Computed values

HSE06 at r²SCAN's lattice run on gallium arsenide (GaAs), Be–O complex (BeGa–OAs), C3v-symmetric defect, net charge 0 finished: mean distance from O to 3 Ga neighbours (for the defect's O, 64-site cell, one k-point) = 2.012 Å, mean distance from Be to 3 As neighbours (for the defect's Be, 64-site cell, one k-point) = 2.208 Å